Simulation summary

Q: What does PBE0-D3(BJ)//ωB97X-D3(BJ) give for the gas-phase dissociation GeMe3(NSi2H6) → GeMe2(NSi2H6) + CH3 (remark: not checked against measurements)?
A: The 0 K bond dissociation energy is 3.33 eV.

Task: estimate the B2GP-PLYP-D3(BJ)//ωB97X-D3(BJ) result for the dissociation of RuH(CO)₂ into Ru(CO)₂ and H in the gas phase (remark: not checked against measurements).
Answer: 0 K bond dissociation energy 2.35 eV

Q: What does B2GP-PLYP-D3(BJ)//ωB97X-D3(BJ) give for the gas-phase dissociation ZrF(NMe2) → ZrF + NMe2 (remark: not checked against measurements; a ground state's spin is unsure; spin-contaminated)?
A: The 0 K bond dissociation energy is 3.91 eV.

Q: What does r²SCAN-D4//ωB97X-D3(BJ) give for the gas-phase dissociation HfMe(NMe2) → Hf(NMe2) + CH3 (remark: not checked against measurements; the spin-orbit correction may lower a closed shell slightly too much)?
A: The 0 K bond dissociation energy is 2.95 eV.

Q: What does PBE0-D3(BJ)//ωB97X-D3(BJ) give for the dissociation of C₂H₅Br into CH₃CHBr and H in the gas phase (parent molecule: bromoethane) (remark: not checked against measurements)?
A: The 0 K bond dissociation energy is 3.99 eV.

Task: estimate the ωB97M-V//ωB97X-D3(BJ) result for the dissociation of PbI₄ into PbI₃ and I in the gas phase (remark: not checked against measurements).
Answer: 0 K bond dissociation energy 1.52 eV

Task: estimate the PBE0-D3(BJ)//ωB97X-D3(BJ) result for the gas-phase dissociation AlH2Ph → AlH2 + Ph (remark: not checked against measurements).
Answer: 0 K bond dissociation energy 3.80 eV

Task: estimate the PBE0-D3(BJ)//ωB97X-D3(BJ) result for the gas-phase dissociation Mn(allyl) → Mn + allyl (remark: not checked against measurements).
Answer: 0 K bond dissociation energy 1.28 eV

Task: estimate the B2GP-PLYP-D3(BJ)//ωB97X-D3(BJ) result for the gas-phase dissociation Ga(Me-amd) → Ga + Me-amd (Me-amd: N,N'-dimethylacetamidinato) (remark: not checked against measurements).
Answer: 0 K bond dissociation energy 3.83 eV

Q: What does B2GP-PLYP-D3(BJ)//ωB97X-D3(BJ) give for the loss of PF₃ from RhH(PF₃)₂ to give RhH(PF₃) in the gas phase (remark: not checked against measurements)?
A: The 0 K bond dissociation energy is 1.62 eV.

Q: What does ωB97M-V//ωB97X-D3(BJ) give for the dissociation of TeBr₄ into TeBr₃ and Br in the gas phase (remark: not checked against measurements)?
A: The 0 K bond dissociation energy is 1.71 eV.

Q: What does PBE0-D3(BJ)//ωB97X-D3(BJ) give for the dissociation of PO(OH)₂ into P(OH)₂ and O in the gas phase (remark: not checked against measurements)?
A: The 0 K bond dissociation energy is 5.34 eV.